According to r²SCAN, Ce8VS17 [#12] has a vanadium electric field gradient (Vzz) of 1.23 ×10²¹ V/m², a V quadrupolar asymmetry parameter ηQ of 0.41, an absolute value of eQV_zz/h at the vanadium nucleus of 1.54 MHz and a highest NQR transition frequency for V of 0.325 MHz. According to r2SCAN+rVV10, Ba4AgZn [#123] has an average volume of barium atoms by Bader partitioning of 42.5 Å3, an average volume of silver atoms by Bader partitioning of 43.5 Å3 and an average volume of zinc atoms by Bader partitioning of 42.6 Å3. At the r²SCAN level, Tl2Pt(CN)4 [#14] shows a ratio of bulk modulus to shear modulus of 2.92, a longitudinal wave velocity of 2.27 km s⁻¹, a shear sound velocity of 1.10 km s⁻¹, a mean sound speed of 1.24 km s⁻¹, a Debye temperature of 137 K and a κ_min of 0.34 W/m-K. At the r²SCAN level, Sr3Ga8 [#71] shows an unscreened Drude plasma energy of 3.78 eV, a smallest principal Drude plasma energy ħω_p of 1.94 eV, a lowest volume plasmon energy Ep of 12.54 eV, a solar-weighted absorptance of an optically thick sample of 45 %, a VLT (10 nm film) of 24 % and a hyperbolic bandwidth of 0.00 eV. According to r²SCAN, Pr7Ni3 [#186] has a CIELAB lightness L* of 83, an a* coordinate in CIELAB color space of -2, a color parameter b* of 1 and a chroma C* of 3. According to r²SCAN, NiTi6N4 [Cmcm] has an average volume of nickel atoms by Bader partitioning of 19.7 Å3, an average volume of titanium atoms by Bader partitioning of 9.1 Å3 and an average volume of nitrogen atoms by Bader partitioning of 11.4 Å3. At the r2SCAN+rVV10 level, C13H18BF4NO2 [#4] shows an average Bader charge of C of 0.17 e, an average Bader charge of H of 0.13 e, an average Bader charge of B of 2.52 e, an average Bader charge of O of -1.20 e, an average Bader charge of N of -1.11 e and an average Bader charge of F of -0.86 e. According to r2SCAN+rVV10, Rb2Na3TlI6 [#12] has a nearest-neighbour Na–I distance of 3.22 angstrom, a nearest-neighbour Tl–I distance of 3.52 angstrom and a nearest-neighbour Rb–I distance of 3.55 angstrom. According to r²SCAN, ZnIn6Bi [#12] has a bulk resistivity times mean free path along the axis where the product is largest of 12.4 ×10⁻¹⁶ Ω m². According to r²SCAN, YSc4As5 [#71] has a C_abs/V of a small sphere in water (400–700 nm) of 12 μm²/μm³ and a C_abs/V of a small sphere in water (700–1350 nm) of 3.7 μm²/μm³. According to HSE06, weberite-type Pr3NbO7 (remark: 4f levels left out) has a calculated band-gap energy of 4.3 eV. At the r²SCAN level, ZrTi2Mn [Immm] shows a DOS(EF) of 0.63 per eV per atom.